HSE06@PBE predicts that a freestanding sheet of Sn3Se2S4 (space group No. 2) (1 layer) has a VBM depth below vacuum of 6.99 eV.
DFT-PBEsol gives the (10-10) surface of Cd2ZnSe3 (space group P31m) (18.8 Å film) a VBM depth below vacuum of 5.66 eV.
r2SCAN+D3(BJ) predicts that a freestanding sheet of USb2O6 (space group No. 12) (1 layer) has a VBM depth below vacuum of 6.62 eV.
sX-LDA gives RbGeSbBr6 (11-20) (space group No. 149) (7.2 Å film) a VBM depth below vacuum of 6.81 eV.